## Rb2TiBr4I2(010) (C2/m), 3.7 Å thick film
r²SCAN results
E_surf: 0.10 J/m2

## MgRuO4(001) (P2/c), 10.1 Å thick film
HSE03 results
remark: doubtful: it includes the strain energy of another functional's geometry
E_surf: 0.63 J/m2

## FrLuS2(11-20) (P63/mmc), 7.9 Å thick film
GGA-PBEsol results
E_surf: 0.50 J/m2

## CaIrGaAl(001) (C2/m), 7.1 Å thick film
GGA-PBEsol results
E_surf: 1.16 J/m2

## Nb8In(100) (I4/mmm), 9.8 Å thick film
HSE results
remark: doubtful: it includes the strain energy of another functional's geometry
E_surf: 2.64 J/m2

## Pu(010) (Fddd), 9.7 Å thick film
optB86b-vdW results
remark: doubtful: it includes the strain energy of another functional's geometry
E_surf: 2.48 J/m2

## NbCoB2(010) (Pnma), 7.9 Å thick film
PET-OMAD-S (machine-learned potential) results
E_surf: 3.34 J/m2

## ZnSe(11-20) (R3m), 4.0 Å thick film
MACE-MPA-0+D3(BJ) (machine-learned potential) results
E_surf: 0.46 J/m2
expt.: ZnSe (F-43m): surface energy 0.6 J/m² ((110) face, fracture energy, fracture experiments)